PBEsol gives the (010) surface of CaAg3Ga3 (P21/m) (10.9 Å film) a mean NN distance of 2.670 Å, a film thickness t from the outermost nuclear positions of 9.260 Å and a closest atom–atom distance of 2.543 Å.
r2SCAN gives LaSe₂(001) (P2₁/c, no. 14) (16.8 Å film) a mean NN distance of 2.784 Å, a film thickness t from the outermost nuclear positions of 15.23 Å and a closest atom–atom distance of 2.468 Å.
HSE06 predicts that Sr₂VN₃(001) (C2/c, no. 15) (18.3 Å film) has a mean NN distance of 2.040 Å, a film thickness t from the outermost nuclear positions of 17.05 Å and a closest atom–atom distance of 1.695 Å.
r2SCAN predicts that the (001) surface of CaPd2Sn (Pmmn) (10.6 Å film) has a mean NN distance of 2.759 Å, a film thickness t from the outermost nuclear positions of 8.618 Å and a closest atom–atom distance of 2.711 Å.
r2SCAN predicts that the (001) surface of HfB (Cmcm) (11.2 Å film) has a mean NN distance of 2.137 Å, a film thickness t from the outermost nuclear positions of 9.778 Å and a closest atom–atom distance of 1.778 Å.
r2SCAN predicts that Ta₃V(110) (Fm3̄m, no. 225) (9.1 Å film) has a mean NN distance of 2.688 Å, a film thickness t from the outermost nuclear positions of 6.792 Å and a closest atom–atom distance of 2.642 Å.
PBEsol predicts that the (11-20) surface of hexagonal Gd2O2S (P-3m1) (3.8 Å film) has a mean NN distance of 2.237 Å, a film thickness t from the outermost nuclear positions of 2.059 Å and a closest atom–atom distance of 2.104 Å.
r2SCAN predicts that Y₆BS₅(010) (C2/m, no. 12) (11.6 Å film) has a mean NN distance of 2.638 Å, a film thickness t from the outermost nuclear positions of 9.867 Å and a closest atom–atom distance of 2.458 Å.
r2SCAN gives FePt₂(101) (I4₁/amd, no. 141) (7.6 Å film) a mean NN distance of 2.575 Å, a film thickness t from the outermost nuclear positions of 6.593 Å and a closest atom–atom distance of 2.488 Å.
r2SCAN+D3(BJ) gives a sheet of MoReS₄ (C2/m, no. 12) (1 layer) a mean NN distance of 2.355 Å, a height difference Δz between the highest and lowest atoms of 3.446 Å, a lattice parameter along the a axis of 6.458 Å and a lattice parameter b of 11.29 Å.
r2SCAN predicts that La₃Bi₂Te(112̄0) (P3̄m1, no. 164) (6.9 Å film) has a mean NN distance of 3.224 Å, a film thickness t from the outermost nuclear positions of 4.897 Å and a closest atom–atom distance of 3.134 Å.
r2SCAN predicts that the (100) surface of HfAg3 (P4/nmm) (8.0 Å film) has a mean NN distance of 2.838 Å, a film thickness t from the outermost nuclear positions of 6.782 Å and a closest atom–atom distance of 2.760 Å.